PBEsol ΔSCF on r2SCAN+rVV10 geometries run on α-cristobalite SiO₂(101) with 4.9 Q³ silanols/nm², O atom (in C9H24HfN3O3; bonded to 2 O) of the adsorbed product of the step O-Hf(NEtMe)3* + O3 → O-Hf(NEtMe)2(NMeCHMe-OOOH)* (earlier: Hf(NEtMe)4 binds at O-H and loses NEtMe as HNEtMe), at a coverage of 0.61/nm² (remark: its lab check passed, but had no case like this; the product may have lower forms; less sure, as electrons probably drifted into a level that the hole pulls down) finished: O 1s core-electron binding energy (CEBE) from the adsorbate-free substrate's vacuum level on a scale anchored to one measured line = 539.88 eV, O 1s CLS relative to the substrate component = 1.94 eV
r2SCAN+rVV10 run on hydrogenated amorphous carbon (a-C:H, 36 at.% H, C₉₆H₅₄ cell), reaction C=C + HF → C(F)-CH of one molecule with one C=C bond, at one 1.35 Å bond picked as typical, with the attacked C bonded to 3 C, and the double bond's other C to 1 H and 2 C at angles of 120° and 124° to the bond (remark: not checked against measurements; the glass is a bond-switching model) finished: energy of the molecular precursor state relative to the gas-phase molecule plus the empty glass = -0.42 eV
ωB97M-V/SMD//B3LYP-D4 run on first transition state in the aqueous cleavage of the Si-N bond of Si(NH2)2-NH in the ring Si(NH2)2NH(SiH2NH) (a cluster model of silicon nitride) by water (helped by H3PO4), 3 further explicit waters, etchant at 1 mol/L, associative path; at this point: Si-O forms finished: Si-N Wiberg bond order (bond to the leaving group) = 0.78, IAO charge on the central Si atom = 1.74 e, intrinsic atomic orbital (IAO) charge of the departing nitrogen = -1.17 e, Wiberg bond index of the forming Si–O bond = 0.14
harmonic transition-state theory on RPBE//rev-vdW-DF2 run on surface reaction HCHO_ads → HCO_ads + H_ads on single-crystal Pt(111) (remark: the reactant is unbound in this method, so this means little) finished: 200 °C forward rate constant, log10(k/s⁻¹) = 12.5, 300 °C forward rate constant, log10(k/s⁻¹) = 12.6, 400 °C forward rate constant, log10(k/s⁻¹) = 12.6
RPBE on r2SCAN+rVV10 geometries run on shorted thin-film capacitor of wurtzite-structured Al₀.₆₇Sc₀.₃₃N(0001) with Ta-terminated TaC(111) as top and bottom electrodes, 8 cation layers, ordered alloy whose minority cations form zigzag chains, rocksalt TaC pseudomorphic to the film, single ferroelectric domain, abrupt junctions (remark: not checked against measurements; carriers spilled into the film in r2SCAN+rVV10, so barriers and fields reflect a pinned band edge, not the interface) finished: out-of-plane electric field in the film (negative when opposite to the polarization) = -6.6 MV/cm
B3LYP-D4/C-PCM with no outer waters run on [IrCl₃(H₂O)₃]+ in water, geometry: octahedral, multiplicity: 2 finished: O–H bond length for the most positively charged H = 0.977 Å, vibrational ZPE = 213.9 kJ mol⁻¹, coordination number of the Ir center = 6
RPBE + a wind-force scattering model run on OsSi [Pm-3m], jump of one host Si atom into a neighboring Si vacancy, 2.94 Å jump with fractional vector 1, 0, 0 (remark: the same calculation in r2SCAN missed its lab check; the scattering model may not suit this case; the calculated sign isn't robust; its sign is often wrong in transition metals) finished: electromigration wind-force coefficient K, Z*_wind × ρ, with j parallel to the jump vector (negative = force in the direction of electron flow) = -11 micro-ohm cm
HISS run on Si vacancy near the interface of HfO2/SiO2 on Si0.75Ge0.25(001) strained to Si, 1.7 Å into the Si0.75Ge0.25 from interface 1, the upper (001) face of Si0.75Ge0.25 against SiO2, at a site bonded to 1 Ge + 3 Si, Fermi level at the VBM of Si0.75Ge0.25, against Si (remark: one site in one model; includes a wider rearrangement of the stack; not checked against measurements) finished: formation energy (q = -1) = 4.27 eV
r2SCAN+rVV10 run on Pt(111)/w-Al₀.₆₇Sc₀.₃₃N(0001)/Pt(111) capacitor in short circuit, 8 cation planes thick, ordered alloy with zigzag chains of the rarer cation, fcc Pt strained to fit the film, abrupt single-domain model, with 1/3 N removed and 1/3 O added for each outermost cation at its top interface, polarized away from the top interface, at the interface that the polarization points away from (remark: not checked against measurements) finished: interlayer spacing between the last cation layer of the film and the first electrode layer = 2.69 Å, interface-plane rumpling on the electrode side = 0.27 Å, total Bader charge in the interface-side half of the electrode slab = -0.35 e/nm², average net Bader charge of the outermost N in the film = -1.83 e, average net Bader charge of the outermost O in the film = -1.61 e, maximum height of the film's N atoms above its outermost cation plane = 0.52 Å
PBE0-D3(BJ)/SMD//B3LYP-D4 run on HCl attack on a Ga(OH)₂(H₂O)-NHGa(OH)₂(H₂O) cluster representing GaN with Ga–N bond rupture in aqueous medium, with 3 extra waters treated explicitly, 1 mol L⁻¹ preassembled etchant, metal first coordinates the incoming group (remark: this method missed its lab check; the change with temperature is unreliable; the metal has fewer neighbors than in many solids, so may react far more easily than its film; the metal may hold too few waters; ωB97M-V's barriers on metals are below measured ones; forms with a further bridge, which can be much lower, were left out) finished: decadic logarithm of the Eyring–Polanyi rate per bond in s⁻¹ at 80 °C with the pre-formed etchant complex at 1 mol dm⁻³ = 3.8
harmonic transition-state theory on r2SCAN+rVV10//rev-vdW-DF2 run on loss of one Cl atom from adsorbed Ti(CH₃)Cl to the surface, forming Ti(CH₃)* and Cl*, on Si-terminated TiSi₂ (C54) (111) (remark: the same calculation in rev-vdW-DF2 missed its lab check on barriers) finished: 200 °C forward rate constant, log10(k/s⁻¹) = 4.9, 300 °C forward rate constant, log10(k/s⁻¹) = 6.4, 400 °C forward rate constant, log10(k/s⁻¹) = 7.5, log10 of the reverse rate constant in s⁻¹ at 300 °C, per site at unit coverages = 10.3
PBE0-D3(BJ)//ωB97X-D3(BJ) run on homolytic cleavage of the Sn–F bond in gaseous SnF (remark: not checked against measurements; an atom's spin-orbit lowering may be too small) finished: bond dissociation energy D_0 = 4.82 eV